Calculations on the reaction O-H* + MoCl5 → O-MoCl4* + HCl at a full inhibitor layer of trimethoxy(propyl)silane (bound by Si(nPr)(OMe)3 + H* → SiC5H13O2* + CH4O; 2.5 per nm²) on non-crystalline HfO₂ with 6.7 surface OH groups per square nanometer (lateral cell area: 1.19 nm²) with rev-vdW-DF2//r2SCAN+rVV10 (remark: not checked against measurements; from a constrained structure, not a true saddle; one patch of a glass that a learned potential made; the true top may be higher) yield an energy of the transition state with respect to the separated reactants of 1.35 eV, an activation energy from the adsorbed state of 1.94 eV and a transition-state destabilization by the inhibitor (positive if raised), inhibited minus uninhibited surface at their respective best sites of 2.98 eV.